Computed values

| formula | system | method | remark | d<sub>min</sub>(H–Ir), adsorbate H to surface Ir [Å] |
|---|---|---|---|---|
| incoming H atom adsorbed on Ir(111) with 3.9 NH per nm² already on the surface | cell cross-section 1.03 nm^2 | rev-vdW-DF2 | the layer has a lower arrangement that the search missed; the search may have missed a lower arrangement of the layer | 1.61 |